Pt5AgP [No. 123] / r2SCAN / ρ_calc: 17.04 g/cc / energy relative to competing phases: 22 meV atom⁻¹ / cohesive energy Ec: 5.17 eV per atom / density of states at the Fermi energy: 0.72 per eV per atom
VMnAs [No. 38] / r2SCAN / calculated band-gap energy: 0.00 eV
cesium tetrathiotungstate [No. 31] / HSE06 / calculated band-gap energy: 3.09 eV
Ta2Si3Te [No. 129] / r2SCAN+rVV10 / formation energy per atom: -0.34 eV per atom
CeNi2Cu2Al [No. 65] / r2SCAN / formation energy per atom: -0.35 eV per atom
Lu2Fe2Ga11 [No. 139] / r2SCAN / mean atomic volume: 16.7 Å3/atom
α-cesium bifluoride [No. 140] / r2SCAN / ρ_calc: 3.91 g/cc / cohesive energy Ec: 3.61 eV per atom; vs experimental value: density = 3.86 g/cm³ (tetragonal, 298 K)
Ba2Mn2CuAlAs4 [P-4m2] / r2SCAN / mean atomic volume: 22.7 Å3/atom
Hf2IrGe [No. 36] / PBE / magnetization M: 0.00 μB/atom
MgTh2N3I [No. 164] / r2SCAN+rVV10 / shear modulus: 23 GPa / Young's modulus of elasticity: 62 GPa
TlCrS2 [No. 166] / r2SCAN+rVV10 / ρ_calc: 6.53 g/cc / energy relative to competing phases: 9 meV atom⁻¹ / cohesive energy Ec: 3.91 eV per atom / density of states at the Fermi energy: 0.03 per eV per atom
MnCrCl4 [No. 43] / r2SCAN+U+rVV10 / ρ_calc: 3.12 g/cc / energy relative to competing phases: 18 meV atom⁻¹
La3V2N6 [I4/mmm] / r2SCAN / shear modulus: 87.6 GPa / Young's modulus of elasticity: 223 GPa
KLi3PbO4 [No. 2] / PBE / ρ_calc: 4.76 g/cc / energy relative to competing phases: -6 meV atom⁻¹ / cohesive energy Ec: 3.88 eV per atom
Rb3GdF6 [No. 14] / PBE / mean atomic volume: 22.3 Å3/atom
K4Nb4V2O17 [P3m1] / PET-MAD, harmonic, on a structure that the potential relaxed and DFT didn't / wavenumber of the lowest-lying q = 0 optical phonon computed with an ML potential (negative for an unstable mode): -88 cm^-1 / maximum phonon frequency at Γ from a machine-learned interatomic potential (no NAC): 1071 cm^-1 / lowest phonon frequency at cell-doubling wavevectors from a machine-learning potential (negative if imaginary): -88 cm^-1 / MLIP minimum phonon frequency ω_min (negative if imaginary, otherwise 0): -88 cm^-1 / maximum phonon frequency (machine-learning potential): 1071 cm^-1